When an O atom (bonded to 1 Ga and 2 Zn at 1.82 to 1.96 Å) (the higher in coupling of 2 such) in amorphous Ga-Zn oxide (Ga:Zn = 1:2) (defect-free, quenched sample 5) is calculated with r2SCAN meta-GGA (remark: such values missed their lab check; a learned potential made the glass), the ¹⁷O quadrupole coupling constant (C_Q) is 5.02 MHz and the asymmetry parameter of the nuclear quadrupole interaction is 0.40.

When an O atom (bonded to 3 Ga; 3.73 Å from the defect) at interstitial H (charge +1; as a hydroxyl; nearest metals Ga at 2.4 Å, Ga at 2.4 Å, Zn at 2.4 Å, Ga at 2.8 Å and Zn at 3.1 Å) in amorphous 1:4:1 indium-gallium-zinc oxide is calculated with HSE06 on r²SCAN geometries (remark: such values missed their lab check; a learned potential made the glass; the sign means little, as η is near 1), the ¹⁷O quadrupole coupling constant (C_Q) is 3.37 MHz.

We ran HSE06 on r²SCAN geometries on an O atom (bonded to 1 In, 1 Ga and 2 Zn at 1.88 to 2.38 Å) in amorphous In-Ga-Zn oxide (In:Ga:Zn = 3:2:1) (defect-free, quenched sample 6) (remark: such values missed their lab check; a learned potential made the glass) and found that its ¹⁷O quadrupole coupling constant (C_Q) is -3.24 MHz.

When an O atom (bonded to 1 In and 2 Ga; 1.54 Å from the defect) at interstitial H (charge -1; as a hydroxyl; nearest metals Ga at 2.5 Å, In at 2.5 Å, In at 2.7 Å, In at 2.7 Å and In at 2.8 Å) in non-crystalline In-Ga oxide of metal composition In:Ga = 1:1 is calculated with r2SCAN meta-GGA (remark: such values missed their lab check; a learned potential made the glass; it may ionize in a larger cell; metals trap two of the electrons, and in HSE06 such forms are almost never as stable as charge +1; includes a lasting rearrangement of the glass; the sign means little, as η is near 1), the ¹⁷O quadrupole coupling constant (C_Q) is -3.33 MHz and the asymmetry parameter of the nuclear quadrupole interaction is 0.94.

We ran r2SCAN meta-GGA on an O atom (bonded to 3 In and 1 Zn at 2.06 to 2.23 Å) in amorphous 2:1:2 indium-gallium-zinc oxide (quenched sample no. 5, free of defects) (remark: such values missed their lab check; a learned potential made the glass) and found that its ¹⁷O quadrupole coupling constant (C_Q) is -3.75 MHz and its asymmetry parameter of the nuclear quadrupole interaction is 0.60.

When an O atom (bonded to 3 Ga; 3.27 Å from the defect) at interstitial H (charge +1; as a hydroxyl; nearest metals Ga at 2.4 Å, Ga at 2.5 Å, In at 2.5 Å, Ga at 2.7 Å and Ga at 3.3 Å) in amorphous In-Ga oxide (In:Ga = 1:5) is calculated with HSE06 on r²SCAN geometries (remark: such values missed their lab check; a learned potential made the glass), the ¹⁷O quadrupole coupling constant (C_Q) is 6.05 MHz.

We ran HSE06 on r²SCAN geometries on an O atom (bonded to 1 Ga and 2 Zn at 1.79 to 2.06 Å) in non-crystalline Ga-Zn oxide of metal composition Ga:Zn = 1:1 (quenched sample no. 5, free of defects) (remark: such values missed their lab check; a learned potential made the glass) and found that its ¹⁷O quadrupole coupling constant (C_Q) is -4.87 MHz.

We ran LAK on r²SCAN geometries on an O atom (bonded to 2 In and 1 Ga; 2.84 Å from the defect) at an O vacancy (charge 0; the missing O was bonded to 2 In and 1 Ga; nearest metals In at 1.4 Å, Ga at 1.8 Å, In at 2.9 Å, In at 3.3 Å and Zn at 3.5 Å) in amorphous In-Ga-Zn oxide (In:Ga:Zn = 3:1:1) (remark: such values missed their lab check; a learned potential made the glass; includes a lasting rearrangement of the glass) and found that its ¹⁷O quadrupole coupling constant (C_Q) is 5.65 MHz.

When an O atom (bonded to 3 Zn; 3.23 Å from the defect) at interstitial H (charge +1; as a hydroxyl; nearest metals Zn at 2.3 Å, Zn at 2.4 Å, Ga at 2.8 Å, Zn at 3.1 Å and Ga at 3.2 Å) in amorphous In-Ga-Zn oxide (In:Ga:Zn = 1:1:2) is calculated with LAK on r²SCAN geometries (remark: such values missed their lab check; a learned potential made the glass), the ¹⁷O quadrupole coupling constant (C_Q) is 5.07 MHz.

When an O atom (bonded to 3 In and 1 Zn; 3.21 Å from the defect) at interstitial H (charge -1; as H on metal; nearest metals In at 1.7 Å, Zn at 1.8 Å, In at 2.1 Å, In at 3.3 Å and In at 3.4 Å) in non-crystalline In-Zn oxide of metal composition In:Zn = 2:1 is calculated with LAK on r²SCAN geometries (remark: such values missed their lab check; a learned potential made the glass; usually not the lowest form at this charge; the sign means little, as η is near 1), the ¹⁷O quadrupole coupling constant (C_Q) is -2.15 MHz.

We ran r2SCAN meta-GGA on an O atom (bonded to 3 In and 1 Ga; 3.95 Å from the defect) at interstitial H (charge -1; as a hydroxyl; nearest metals Ga at 2.4 Å, In at 2.5 Å, In at 2.7 Å, In at 2.9 Å and In at 3.0 Å) in non-crystalline In-Ga oxide of metal composition In:Ga = 2:1 (remark: such values missed their lab check; a learned potential made the glass; the structure isn't a minimum in HSE06; it may ionize in a larger cell; metals trap two of the electrons, and in HSE06 such forms are almost never as stable as charge +1) and found that its ¹⁷O quadrupole coupling constant (C_Q) is -2.21 MHz and its asymmetry parameter of the nuclear quadrupole interaction is 0.28.

When an O atom (bonded to 3 Ga and 1 Zn; 3.37 Å from the defect) at interstitial H (charge -1; as a hydroxyl; nearest metals Ga at 2.4 Å, Ga at 2.4 Å, Ga at 2.7 Å, Zn at 2.8 Å and Ga at 3.1 Å) in non-crystalline Ga-Zn oxide of metal composition Ga:Zn = 2:1 is calculated with LAK on r²SCAN geometries (remark: such values missed their lab check; a learned potential made the glass; metals trap two of the electrons; includes a lasting rearrangement of the glass), the ¹⁷O quadrupole coupling constant (C_Q) is 2.03 MHz.